First-principles data

MnPt3O6 (Cmmm) was studied in r2SCAN+U, where its Mn spin moment magnitude (with SOC) equals 4.29 Bohr magnetons. Within r2SCAN+U, Cs2TlFeF6 (Fm-3m) is found to have a Fe spin moment magnitude (with SOC) of 4.08 Bohr magnetons. Within r2SCAN+U, RbMnPaO5 (Cc) is found to have a Mn spin moment magnitude (with SOC) of 2.42 Bohr magnetons and a total spin magnetic moment with spin-orbit coupling of 3.00 μB per formula unit. Within r2SCAN, NbFe2Pt3 (P4/mmm) is found to have a Fe spin moment magnitude (with SOC) of 3.31 Bohr magnetons. Within r2SCAN, Rb4CaPu3O12 (Im-3m) is found to have a Pu spin moment magnitude (with SOC) of 1.81 Bohr magnetons and a total spin magnetic moment with spin-orbit coupling of 5.65 μB per formula unit. Sc2In3UTe6 (C2/m) was studied in r2SCAN+rVV10, where its U spin moment magnitude (with SOC) equals 2.56 Bohr magnetons and its total spin magnetic moment with spin-orbit coupling equals 2.89 μB per formula unit. Within r2SCAN, Cu3B7O13I (F-43c) is found to have a Cu spin moment magnitude (with SOC) of 0.72 Bohr magnetons. FrCe(SO4)2 (P-3) was studied in r2SCAN+U, where its Ce spin moment magnitude (with SOC) equals 0.94 Bohr magnetons and its total spin magnetic moment with spin-orbit coupling equals 0.99 μB per formula unit. Within r2SCAN, Hf2VAl3 (R-3m) is found to have a Hf spin moment magnitude (with SOC) of 0.31 Bohr magnetons and a V spin moment magnitude (with SOC) of 1.91 Bohr magnetons. CoIr2 (I4/mmm) was studied in r2SCAN, where its Co spin moment magnitude (with SOC) equals 1.95 Bohr magnetons and its Ir spin moment magnitude (with SOC) equals 0.34 Bohr magnetons. Rb2ZnU2S6 (C2/m) was studied in r2SCAN+rVV10, where its U spin moment magnitude (with SOC) equals 1.77 Bohr magnetons and its total spin magnetic moment with spin-orbit coupling equals 3.77 μB per formula unit. HfVSe4 (P2/m) was studied in r2SCAN+rVV10, where its V spin moment magnitude (with SOC) equals 1.39 Bohr magnetons and its total spin magnetic moment with spin-orbit coupling equals 1.17 μB per formula unit. Within r2SCAN, VWMoCr (F-43m) is found to have a V spin moment magnitude (with SOC) of 0.85 Bohr magnetons, a W spin moment magnitude (with SOC) of 0.29 Bohr magnetons, a Mo spin moment magnitude (with SOC) of 0.30 Bohr magnetons, a Cr spin moment magnitude (with SOC) of 1.35 Bohr magnetons and a total spin magnetic moment with spin-orbit coupling of 0.43 μB per formula unit. Within r2SCAN+rVV10, EuSn2O2(OH)2 (P21) is found to have a Eu spin moment magnitude (with SOC) of 6.52 Bohr magnetons. TlPdGaF6 (P312) was studied in r2SCAN, where its Pd spin moment magnitude (with SOC) equals 1.42 Bohr magnetons. Within r2SCAN, Fe4Pt5Au (P4/mmm) is found to have a Fe spin moment magnitude (with SOC) of 3.30 Bohr magnetons and a total spin magnetic moment with spin-orbit coupling of 14.49 μB per formula unit. Within r2SCAN, Cs2RbCmF6 (Fm-3m) is found to have a size of the spin moment μ_S per curium atom with spin-orbit interaction included of 6.16 Bohr magnetons and a total spin magnetic moment with spin-orbit coupling of 6.83 μB per formula unit. Within r2SCAN, TlTiV4S8 (C2/m) is found to have a Ti spin moment magnitude (with SOC) of 0.36 Bohr magnetons. Cs2Sr2NpS6 (C2/m) was studied in r2SCAN+rVV10, where its Np spin moment magnitude (with SOC) equals 1.49 Bohr magnetons. BiNi2O4 (Fd-3m) was studied in r2SCAN+U, where its Ni spin moment magnitude (with SOC) equals 1.64 Bohr magnetons and its total spin magnetic moment with spin-orbit coupling equals 3.17 μB per formula unit. Within r2SCAN+rVV10, KOsCl6 (R-3) is found to have an Os spin moment magnitude (with SOC) of 1.52 Bohr magnetons. Cs2MnI6 (Fm-3m) was studied in r2SCAN+U+rVV10, where its Mn spin moment magnitude (with SOC) equals 4.19 Bohr magnetons and its total spin magnetic moment with spin-orbit coupling equals 3.41 μB per formula unit. Within r2SCAN, MnNi4Pt4 (I4/mmm) is found to have a Mn spin moment magnitude (with SOC) of 3.67 Bohr magnetons, a Ni spin moment magnitude (with SOC) of 0.87 Bohr magnetons, a Pt spin moment magnitude (with SOC) of 0.27 Bohr magnetons and a total spin magnetic moment with spin-orbit coupling of 7.96 μB per formula unit. Fr2NaPbF6 (Fm-3m) was studied in r2SCAN, where its Pb spin moment magnitude (with SOC) equals 0.17 Bohr magnetons. Within r2SCAN+U, CoTiWO6 (P-31c) is found to have a Co spin moment magnitude (with SOC) of 2.65 Bohr magnetons. Within r2SCAN, CoRh9Ir2 (P4/mmm) is found to have a Co spin moment magnitude (with SOC) of 2.22 Bohr magnetons. Pu2Ni2Sn (P4/mbm) was studied in r2SCAN, where its Pu spin moment magnitude (with SOC) equals 4.36 Bohr magnetons. BiCrGeO5 (P-1) was studied in r2SCAN+U, where its Cr spin moment magnitude (with SOC) equals 2.37 Bohr magnetons. Within r2SCAN+U, GdCo2CmO6 (Pmc21) is found to have a Gd spin moment magnitude (with SOC) of 6.83 Bohr magnetons and a size of the spin moment μ_S per curium atom with spin-orbit interaction included of 6.17 Bohr magnetons. PbFe2F8 (I-42m) was studied in r2SCAN+U, where its Fe spin moment magnitude (with SOC) equals 4.02 Bohr magnetons. Within r2SCAN, TlPu(AsO4)2 (C2/m) is found to have a Pu spin moment magnitude (with SOC) of 2.59 Bohr magnetons and a total spin magnetic moment with spin-orbit coupling of 2.85 μB per formula unit. Within r2SCAN+U, Rb3WF7 (P4/mbm) is found to have a W spin moment magnitude (with SOC) of 0.89 Bohr magnetons and a total spin magnetic moment with spin-orbit coupling of 1.94 μB per formula unit.